r²SCAN predicts that Ce2O27W9 (R-3, rhombohedral) has a ΔE_f of -2.5 eV per atom.
PBE gives Ca2O12Zr5 (P1, triclinic) a ΔE_f of -3.3 eV per atom.
r²SCAN+rVV10 predicts that BiCaClO2 (Pcca, orthorhombic) (non-spin-polarized) has a ΔE_f of -2.2 eV per atom.
r²SCAN predicts that LiAl2RuO6 (R3) has a ΔE_f of -2.4 eV per atom.
r²SCAN+rVV10 predicts that RhTaTe4 (C2/m) has a ΔE_f of -0.5 eV per atom.
r²SCAN predicts that KCuHfS3 (Cmcm) has a ΔE_f of -1.5 eV per atom.
PBE predicts that AlCu2Li5 (R-3m, rhombohedral) has a ΔE_f of -0.1 eV per atom.
In the lab, O2Si (c II, P3121) shows a formation enthalpy of -910.7 kJ/mol (298.15 K, crystalline form stable below 848 K). PBE gives O2Si (I222, orthorhombic) a ΔE_f of -2.7 eV per atom.
r²SCAN gives CoLuSi2 (P6_3/mmc, hexagonal) a ΔE_f of -0.7 eV per atom.
r²SCAN gives O6Sr2TaW (I4/m, tetragonal) a ΔE_f of -2.9 eV per atom.
r²SCAN+U gives Li2O3V (C2/m, monoclinic) a ΔE_f of -2.5 eV per atom.
r²SCAN gives CaMgCu (Pnma) a ΔE_f of -0.1 eV per atom.
r²SCAN predicts that MnNiS2 (P3m1, trigonal) has a ΔE_f of -0.7 eV per atom.
r²SCAN+rVV10 predicts that CuI3Mn (C222_1, orthorhombic) has a ΔE_f of -0.5 eV per atom.
r²SCAN+rVV10 predicts that RbInTe3 (P21/c) has a ΔE_f of -0.7 eV per atom.
r²SCAN gives GdMoN4Ti (Cmc2_1, orthorhombic) a ΔE_f of -1.3 eV per atom.
r²SCAN predicts that H7Na3Ru (Imm2, orthorhombic) has a ΔE_f of -0.3 eV per atom.
r²SCAN predicts that Cu6NaO8 (Fm-3m, cubic) has a ΔE_f of -0.8 eV per atom.
r²SCAN gives Gd2Ir2K3O8 (P2, monoclinic) a ΔE_f of -2.0 eV per atom.
PBEsol predicts that C2PtU2 (I4/mmm, tetragonal) has a ΔE_f of -0.3 eV per atom.
r²SCAN+rVV10 gives Fr2TeAt6 (P-3m1) a ΔE_f of -0.7 eV per atom.
r²SCAN+rVV10 predicts that AgGaP2S6 (P2/c) has a ΔE_f of -0.4 eV per atom.
r²SCAN+rVV10 predicts that BaInTe5ThTl (Cmc2_1, orthorhombic) has a ΔE_f of -1.1 eV per atom.
r²SCAN predicts that Ga2OsSc (P4/mmm, tetragonal) has a ΔE_f of -0.3 eV per atom.